Simulation summary

hybrid DFT (HSE06) gives Hf₂Se₆Zr (P3̄m1, no. 164) a calculated least direct gap of 1.85 eV and a calculated band gap with spin-orbit coupling of 0.88 eV.
DFT (r2SCAN) gives InRe3N6 (P63/mcm) a calculated band gap of 0.1 eV.
DFT (r2SCAN) predicts that Li₄Mg₅O₁₂Ta₂ (C2, no. 5) has a bulk modulus of 131 GPa.
the study of doping limits (r2SCAN+rVV10, against HSE06's band edges) gives Ac₂O₂Te (I4/mmm, no. 139) a p-type doping limit above the valence-band top of -0.41 eV and a n-type doping limit below the conduction-band bottom of -1.00 eV.
r2SCANh gives Cr₃Lu₂O₁₂ (Fddd, no. 70) a calculated band gap of 3.1 eV.
vdW-DF-cx predicts that BaIrSi (P4/nmm, no. 129) has a magnetic moment of 0.1 μB/atom.
the study of doping limits (r2SCAN, against HSE06's band edges) gives ThAl4C4 (I4/m) a p-type doping limit above the valence-band top of 0.26 eV.
DFT (r2SCAN) gives Al₂Rh₃Ti (P4/nmm, no. 129) a shear modulus of 103 GPa and a Young's modulus of 267 GPa.
r2SCAN+U+rVV10 predicts that GdGe₁₆O₄₈TaTi₁₄ (R3, no. 146) has a formation energy of -2.4 eV/atom.
HSE06+D3 predicts that AgCu₂PSe₄ (I4̄, no. 82) has a volume of 21 Å³/atom.
hybrid DFT (HSE06) gives Ba₄O₈Pd₂Zr (Immm, no. 71) a formation energy of -2.4 eV/atom.
DFT (r2SCAN) predicts that CdGaGeInN₄ (I4̄, no. 82) has a density of 6.70 g/cm³, an energy above competing phases of 36 meV/atom and a cohesive energy of 3.87 eV/atom.
DFT (r2SCAN) predicts that interstitial Ag in In2(CN2)3 (P63/mcm) has a volume that one added Ag atom takes up of 10.7 Å³ and a change of the cell's net moment with one Ag atom added of 0.00 μB.
hybrid DFT (HSE06) predicts that AcAlO₆SrTi (F4̄3m, no. 216) has a calculated band gap of 4.6 eV.
DFT (r2SCAN) predicts that In₃Pt₂Sn (Pn3̄m, no. 224) has a density of 10.79 g/cm³, an energy above competing phases of 0 meV/atom, a cohesive energy of 4.22 eV/atom and a states at Fermi level of 0.32 per eV per atom.
DFT (r2SCAN) predicts that HfSi₆Ti₂ (Cmcm, no. 63) (slab: large) (remark: −1.56 eV on another face) has an adsorption energy of F by r2SCAN of -2.05 eV.
DFT (r2SCAN) gives the (10-12) surface of La4Ir2O9 (P321) (remark: may be polar) a surface energy of 1.1 J/m2.
DFT (r2SCAN) predicts that La3Mg3Ni2Rh (P-62m) has a volume of 22 Å³/atom.
hybrid DFT (HSE06) predicts that O₆Rb₄ (P1, no. 1) has a calculated band gap of 0.0 eV.
DFT (r2SCAN) gives double perovskite CaIrO₆Sr₂ a calculated band gap of 0.6 eV.
DFT (r2SCAN) gives FePd (C2/m, no. 12) a bulk modulus of 177 GPa.
DFT (r2SCAN) gives PdPtCdBi (Cmcm) a bulk modulus of 122 GPa.
r2SCAN+rVV10 gives In₂N₁₂Sn₅Zn₅ (Pc, no. 7) a density of 6.66 g/cm³, an energy above competing phases of 5 meV/atom and a cohesive energy of 3.84 eV/atom.
r2SCAN+rVV10 predicts that the (0001) surface plane of Cs₂O₉Zr₄ (R3̄m, no. 166) has an ionization potential of 4.1 eV.
DFT (r2SCAN) gives the (105) surface plane of Be₄C₅Si₃ (I4̄m2, no. 119) (remark: may be polar) a surface energy of 2.8 J/m2.
DFT (r2SCAN) predicts that CMo (P4₂mc, no. 105) has a magnetic moment of 0.0 μB/atom.
DFT (r2SCAN) gives the (121) surface plane of Pt₅Si₄ (I4/m, no. 87) a surface energy of 1.2 J/m2.
r2SCAN+rVV10 gives the (111) surface plane of Ag₄In₂Mg₁₃PbTe₂₀ (I4̄, no. 82) (remark: may be polar) a surface energy of 0.5 J/m2.
DFT (r2SCAN) gives La₂MgO₆Si (R3̄, no. 148) an electronic permittivity by r2SCAN of 4.36.
DFT (r2SCAN) predicts that CuIr₁₆O₄₈Y₇ (P31m, no. 157) has a volume of 12 Å³/atom.
r2SCAN+U gives CuMn2O4 (Imma) a magnetic moment of 1.0 μB/atom.
DFT (r2SCAN) gives Ru₂ScSn (Fm3̄m, no. 225) a magnetic moment of 0.0 μB/atom.